DFT results

crystal & symmetry & theory & atomic volume [Å^3/atom] \\
\hline
InLiSe$_2$ & R-3m & GGA-PBEsol & 21.1 \\